Compound; Space group; Case; Method; Remark; Q with thermal equilibrium vacancies (Pt-rich limit) [eV]; Q with thermal equilibrium vacancies (Al-rich limit) [eV]
PtAl2; Fm-3m; Rh migration by the vacancy mechanism, on Al's site, paired with a vacancy of Al, rich limits set by the pure elements or spontaneous vacancies, ignoring other compounds; PBEsol on r2SCAN geometries; "the same calculation in r2SCAN missed its lab check; diffusion in real samples may be far faster"; 2.34; 3.64